First-principles data

C₂TaU(0 1 0) surface (Pnma) / r²SCAN / surface formation energy 2.58 J/m^2
IrO₆Sr₃ (P3̄1c) / r²SCAN / net magnetization 0.00 Bohr magnetons per atom
B₂Ir₅Mg₂Ni(1 1 0) surface (P4/mbm), slab: large / r²SCAN / *H₂O adsorption energy ΔE from r2SCAN -1.18 eV / *NH₃ adsorption energy ΔE from r2SCAN -1.13 eV / H₂O adsorption energy minus NH₃ adsorption energy with the r2SCAN meta-GGA functional -0.050 eV
Ti2CSe2 (P-3m1) / r²SCAN / D_calc 5.15 g cm⁻³ / signed distance to the hull of all other phases (positive above) 108 meV per atom / E_coh per atom 5.47 eV atom⁻¹ / density of states at the Fermi level 0.29 per eV per atom